Computed values

AuPd15Hf4 (space group P4/mmm, #123) | r2SCAN | states at Fermi level with spin-orbit coupling: 0.21 per eV per atom
Sn2In3Ba2 (space group C2/m, #12) | r2SCAN | interband ε2 (0.5 eV): 49 | interband ε2 (0.75 eV): 45 | interband ε2 (1 eV): 31 | interband ε2 (1.25 eV): 27 | interband ε2 (1.5 eV): 25 | interband ε2 (2 eV): 21
Bi2ZnZr3Hf3 (space group P-62m, #189) | r2SCAN | resistivity times mean free path along worst axis: 78.4 ×10⁻¹⁶ Ω m²
TlTa3O12Se2 (space group P-3m1, #164) | r2SCAN shifted to the HSE06 gap | onset of direct absorption at 1 per μm: 4.54 eV | calculated onset above band gap: 0.35 eV | onset of direct absorption at 10 per μm: 4.84 eV | direct absorption at 589 nm: 0.00 per μm | efficiency of an ideal solar cell 0.5 μm thick by direct absorption: 0.0 %
Ca3MgTe4 (space group P4/mmm) | r2SCAN + spin-orbit coupling | valence spin splitting: 0.00 meV | valence spin splitting coefficient α: 0.00 eV Å | conduction spin splitting: 0.00 meV | conduction spin splitting coefficient α: 0.00 eV Å
hexagonal TbO3H3 (space group P63/m, #176) | r2SCAN | quadrupole coupling size (H): 0.312 MHz | highest NQR line (H): 0.235 MHz
NaSiBO4 (space group P63, #173) | r2SCAN shifted to the HSE06 gap | refractive index at 589 nm (across c): 1.58 | refractive index at 589 nm (along c): 1.57; vs expt.: NaSiBO4 (isometric): refractive index = 1.572 (at 589 nm)
MnCu2SiSe4 (space group I-42m, #121) | r2SCAN | mean electron effective mass: 0.40 m_e
NaKO (space group P4/nmm, #129) | r2SCAN shifted to the HSE06 gap | refractive index at 589 nm (across c): 1.70 | refractive index at 589 nm (along c): 1.73
In2Au4K (space group I4/mcm, #140) | r2SCAN | plasma frequency: 5.11 eV | rms Fermi velocity: 9.31 ×10⁵ m/s | resistivity times mean free path: 18.7 ×10⁻¹⁶ Ω m² | lowest plasma frequency: 4.01 eV | highest plasma frequency: 6.79 eV | resistivity times mean free path along best axis: 11.0 ×10⁻¹⁶ Ω m²
Pd4Zr3P4 (space group Immm, #71) | r2SCAN | mean Bader basin volume (Zr): 13.8 Å³ | mean Bader basin volume (Pd): 16.2 Å³ | mean Bader basin volume (P): 17.4 Å³
BeMgTe2 (space group I-42d, #122) | r2SCAN+rVV10 | energy above hull: 38 meV/atom | cohesive energy: 3.38 eV/atom | density: 4.37 g/cm³ | formation energy with spin-orbit coupling: -0.697 eV/atom
NpCu3Rb2F12 (space group C2, #5) | r2SCAN+U+rVV10 | net magnetic moment: 0.00 μB/atom
ZrAc2Rb2S6 (space group C2/m, #12) | HSE06 | calculated least direct gap: 3.26 eV | calculated band gap with spin-orbit coupling: 3.22 eV | calculated least direct gap with spin-orbit coupling: 3.25 eV
PaMnSr2O6 (space group I4/mmm, #139) | HSE06 | calculated band gap: 2.93 eV
LaNiAl4Ge2 (space group R-3m) | r2SCAN | states at the Fermi level: 0.18 per eV per atom